Simulation summary

rVV10 gives Ag2AuSn (space group P4/mmm) a mean density of states in a window of roughly ±0.2 eV centred on EF of 0.314 states/eV per atom and an average Fermi velocity of 11.15 10⁵ m/s. DFT (r2SCAN) gives In4SiS4 (space group Cc) a harmonic mean of the directional hole effective masses of 0.268 m0. r²SCAN+rVV10 gives Mn5Ge (space group P-62m) a mean density of states in a window of roughly ±0.2 eV centred on EF of 0.740 states/eV per atom. DFT (r2SCAN) gives tetragonal IrMg2Pt9 (space group P4/mmm, tetragonal) a mean density of states in a window of roughly ±0.4 eV centred on EF of 0.829 states/eV per atom, a degree of spin polarisation around EF of 0.04 %, a Hill-averaged shear modulus GH of 91.63 GPa, an aggregate Young's modulus Y (VRH) of 242.7 GPa, an elastic tensor component C11 of 322.6 GPa and an elastic tensor component C12 of 188.1 GPa. MS-B86bl gives tetragonal Mo6NbRu (space group P4/mmm, tetragonal) a mean density of states in a window of roughly ±0.2 eV centred on EF of 0.846 states/eV per atom. PET-OMat-S (machine-learned potential) predicts that ZrRu8 (space group I4/mmm) has a Hill-averaged shear modulus GH of 103.2 GPa, an aggregate Young's modulus Y (VRH) of 270.9 GPa, an elastic tensor component C11 of 353.2 GPa, an elastic tensor component C12 of 188.2 GPa, an elastic tensor component C13 of 178.7 GPa and an elastic tensor component C33 of 371.7 GPa. DFT (LDA) predicts that CSe2 (space group P42/mnm) (remark: doubtful) has a harmonic mean of the directional hole effective masses of 1.025 m0. CHGNet 0.3.0 (machine-learned potential) predicts that cubic MnO6ReSn2 (space group Fm-3m, cubic) has a mean atomic volume of 14 Å^3/atom. hybrid DFT (HSE06) gives hexagonal Ba2I6Sr (space group P-62m, hexagonal) (uniaxial strain ∥ [11-20]: -1.6%) a unit-cell edge length a of 9.176 Å, a c lattice constant of 5.072 Å, a density of 5.105 g/cm³, an average nearest-neighbor distance of 3.512 Å, a shortest bond length from Ba to its first coordination sphere of 3.464 Å and a distance from Ba to its farthest first-shell neighbor of 3.780 Å. DFT (PBEsol) gives HgCd2S2Te (space group P3m1) a mean atomic volume of 28 Å^3/atom. hybrid DFT (HSE06) predicts that Ba2ZrSnO6 (space group P4/mmm) (remark: doubtful) has a harmonic mean of the directional hole effective masses of 1.133 m0. DFT (PBEsol) predicts that rhombohedral BaHfP2 (space group R-3m, rhombohedral) has a mean atomic volume of 24 Å^3/atom.